Computed values

Compound & Symmetry & System & Functional & Remark & Result \\
\hline
rhodium silicide & #62 & Si vacancy defect & RPBE + transition-state theory with r2SCAN vibrations & the same calculation in r2SCAN missed its lab check on diffusion in compounds & lg D of the migrating defect in the [100] direction (a axis), D in cm² s⁻¹, 300 °C -15.2 \\
Al$_8$Mo$_3$ intermetallic & #12 & Mo vacancy defect, cell_angle_beta 101 & r2SCAN + transition-state theory with r2SCAN vibrations & this method missed its lab check on diffusion in compounds; a lower path may exist; uses lower magnetic states in which it wasn't relaxed & log10(D$_{defect}$,b / cm² s⁻¹) at 300 °C -33.7 \\
V_Ti on the Si/Ti-terminated (001) surface of FeB-type TiSi & - & ideal surface with the energetically preferred termination & r2SCAN + transition-state theory with r2SCAN vibrations & this method missed its lab check on pure metals' adatoms; a lower path may exist; may include the magnetism of the slab's underside; uses lower magnetic states in which it wasn't relaxed; this ideal face wouldn't be stable in equilibrium & log10 of the single-defect diffusivity transverse to [010] in cm² s⁻¹ at 300 °C -24.8; common logarithm of the surface mass-transport product δD (cm³/s) across [010] in stoichiometric material at 100 °C -57.3; common logarithm of the surface mass-transport product δD (cm³/s) across [010] in stoichiometric material at 300 °C -39.5; common logarithm of the surface mass-transport product δD (cm³/s) across [010] in stoichiometric material at 400 °C -34.6 \\
Co vacancy on Si-terminated fluorite CoSi2(311) & - & ideal surface with the energetically preferred termination & PBEsol + transition-state theory with r2SCAN vibrations & the same calculation in r2SCAN missed its lab check on pure metals' adatoms; the vibrations may not be converged with the k-points; a lower path may exist; a lower form of the defect may exist; may depend on the cell's size; this ideal face wouldn't be stable in equilibrium & log10 of the single-defect diffusivity in the [0$\bar{1}$1] direction in cm² s⁻¹ at 300 °C -12.2 \\